Calculated properties

Rb2ZnGeTe4 (space group I-42m) was studied in OFR2, where its mean electron mass equals 0.35 m_e.